## Dy4 Sn1 Te3 (space group I4/mmm)
r2SCAN+rVV10 results
width of the hyperbolic range of photon energy: 0.00 eV
chroma C*: 1
lightness L*: 65
redness a*: -1
yellowness b*: 1
least plasma energy over polarisations: 3.88 eV

## Fe3 Ge1 (space group Pm-3m)
DFT (r2SCAN) results
width of the hyperbolic range of photon energy: 0.00 eV
chroma C*: 8
lightness L*: 82
redness a*: -1
yellowness b*: 8
least plasma energy over polarisations: 5.41 eV

## Ba1 Sb2 Sn1 (space group P2_1/m)
r2SCAN+rVV10 results
width of the hyperbolic range of photon energy: 0.00 eV
chroma C*: 3
lightness L*: 77
redness a*: -3
yellowness b*: 0.0
share of sunlight that a flat surface absorbs: 51 %

## La2Sn3Bi3 (space group Pmmm)
r2SCAN+rVV10 results
width of the hyperbolic range of photon energy: 0.00 eV
chroma C*: 2
lightness L*: 84.8
redness a*: -1
yellowness b*: 2
least plasma energy over polarisations: 5.99 eV

## Al1 Ca3 Ni3 (space group Cmcm)
DFT (r2SCAN) results
width of the hyperbolic range of photon energy: 0.00 eV
chroma C*: 1
lightness L*: 78
redness a*: 1
yellowness b*: -1
least plasma energy over polarisations: 2.17 eV

## FeCo2 (space group I4/mmm)
DFT (r2SCAN) results
width of the hyperbolic range of photon energy: 0.00 eV
chroma C*: 6
lightness L*: 75.1
redness a*: 6
yellowness b*: 0.0
least plasma energy over polarisations: 7.01 eV

## S3 Tb4 Te1 (space group P6_3/mmc)
r2SCAN+rVV10 results
width of the hyperbolic range of photon energy: 0.00 eV
chroma C*: 31
lightness L*: 84
redness a*: -3
yellowness b*: 31.2
least plasma energy over polarisations: 1.79 eV

## Ga1 Ni6 Ti1 (space group P4/mmm)
DFT (r2SCAN) results
width of the hyperbolic range of photon energy: 0.00 eV
chroma C*: 5
lightness L*: 84.7
redness a*: 3
yellowness b*: 3
least plasma energy over polarisations: 3.03 eV

## C2 Ga1 Ti4 (space group Cmcm)
r2SCAN+rVV10 results
width of the hyperbolic range of photon energy: 0.00 eV
chroma C*: 3
lightness L*: 75
redness a*: -3
yellowness b*: 2
least plasma energy over polarisations: 2.68 eV

## ScTi2N2 (space group Immm)
DFT (r2SCAN) results
width of the hyperbolic range of photon energy: 0.00 eV
chroma C*: 3
lightness L*: 72
redness a*: 1
yellowness b*: -3
least plasma energy over polarisations: 3.80 eV

## Ho2ZnSb4 (space group P-4m2)
r2SCAN+rVV10 results
width of the hyperbolic range of photon energy: 0.10 eV
chroma C*: 2
lightness L*: 73.1
redness a*: -2
yellowness b*: -1
least plasma energy over polarisations: 2.24 eV

## Ba1 Ge1 Pt1 (space group P2_13)
DFT (r2SCAN) results
width of the hyperbolic range of photon energy: 0.00 eV
chroma C*: 2
lightness L*: 72
redness a*: 0.00
yellowness b*: -2
least plasma energy over polarisations: 2.43 eV